Cs3Cd2Cl4F3 in Imm2; r²SCAN+rVV10; formation energy per atom -2.28 eV per atom